Bi$_{2}$Si$_{3}$O$_{9}$ [P6$_{3}$/m], uniaxial strain ∥ [1$\bar{1}$00]: +1.2%
functional: DFT (r2SCAN)
volume: 13.9 Å³ per atom

Co2Ag2Ir3 [Cm], +1.6% biaxial strain in the (001) plane, other dimensions held
functional: hybrid DFT (HSE06)
remark: doubtful: the cell isn't fully relaxed
computed band gap: 0.00 eV

ZnLuAlSeTe$_{3}$ [P1]
functional: MACE-MPA-0 (machine-learned potential)
energy of formation: -0.75 eV per atom

Ta6NiAl [Pm-3]
functional: DFT (LDA)
density of states within about 0.2 eV of the Fermi level: 1.386 states/eV per atom

MnFe$_{3}$Pd$_{3}$Ni [Pmm2]
functional: SevenNet-0 (machine-learned potential)
energy of formation: -0.03 eV per atom

Mn$_{3}$P$_{4}$ [Immm]
functional: DFT (LDA)
net moment: 0.54 μB per atom

Pd6BiTe2 [I4mm]
functional: DFT-PBEsol
remark: without LO-TO splitting
top optical phonon: 213 cm⁻¹

Sn$_{2}$Pb$_{2}$HgSe$_{5}$ [Cm]
functional: DFT-PBEsol
lattice constant a: 13.99 Å
lattice constant b: 4.204 Å
lattice constant c: 10.22 Å
density: 7.779 g/cm³
mean distance to the nearest neighbour: 2.897 Å
β of the conventional cell: 117.6 °